Within r²SCAN, monoclinic Ti3Se5 (titanium selenide) (C2/c) (remark: doubtful: the average over energy may be far from the value at the Fermi level itself, and can even change the other way) is found to have a density of electronic states g(E) within roughly 0.4 eV on either side of the Fermi level of 0.676 states/eV per atom.